First-principles data

Within r²SCAN, TaTi₈AlCa₁₀Si₁₀O₅₀ [P1̄, triclinic] is found to have an avg. Bader charge (Ca) of 1.64 e, an avg. Bader charge (Al) of 2.61 e, an avg. Bader charge (Ti) of 2.40 e, an avg. Bader charge (Ta) of 3.07 e, an avg. Bader charge (Si) of 3.31 e and an avg. Bader charge (O) of -1.49 e.
FeCr2TiO6 [P1] was studied in r2SCAN+U, where its hole effective mass at 17° from the normal to the ac plane equals 13 m0 and its m* of holes at 10° from the normal to (100) equals 22 m0.
Within r²SCAN, Ru₃Ta₂Ge₂ [R3m, rhombohedral] is found to have a cell volume per atom of 16 A^3/atom.
Within r2SCAN+rVV10, Rb₅Te₂I₂ [Cmce, orthorhombic] is found to have an absolute difference between majority- and minority-spin VBM energies of 0.59 eV and a conduction band edge splitting ΔE_c between spin channels of 1.32 eV.
ZrLiKCl₆ [P3̄1c, trigonal] was studied in r2SCAN+rVV10, where its calculated E_gap equals 4.2 eV.
ZnIO₄H [Cc, monoclinic] was studied in r2SCAN+rVV10, where its cell volume per atom equals 14 A^3/atom.
NbAgK₂O₄ [I4̄, tetragonal] was studied in r2SCAN shifted to the HSE06 gap, where its direct absorption onset at α = 1 μm⁻¹ equals 4.63 eV, its calculated excess of the optical onset over the energy gap equals 1.10 eV, its direct absorption onset at α = 10 μm⁻¹ equals 4.93 eV, its α_direct at λ = 589 nm equals 0.00 per μm and its ideal solar cell efficiency η (thickness L = 0.5 μm, direct absorption) equals 0.0 %.
Within r²SCAN, IrRuCaB₂ [I4̄m2, tetragonal] is found to have an unscreened Drude plasma frequency ħω_p of 3.94 eV, an unscreened plasma energy (minimum over polarisation directions) of 2.69 eV, a lowest plasmon frequency of 14.56 eV, a threshold photon energy ħω_ib for interband absorption of 0.68 eV, a solar absorptance α_s (opaque) of 62 % and a daylight transmission at 10 nm thickness of 41 %.